r²SCAN+rVV10 predicts that P42/nmc Hf₀.₅Zr₀.₅O₂ containing 3.12% uncompensated V_O per O site (polar-phase (001) in-plane lattice, ε∥ = -2%, this phase in its lowest-energy epitaxial orientation, single quasirandom Hf₁₆Zr₁₆O₆₂ supercell) has an average volume per cation of 33.00 Å^3 and an average in-plane stress (positive = tensile, negative = compressive) of -2.1 GPa.